- Ag₂AsOF₅ [Imm2]: r2SCAN meta-GGA electron band mass 0.53 m_0
- RaInO₆I [P312]: DFT-LDA electron band mass 0.44 m_0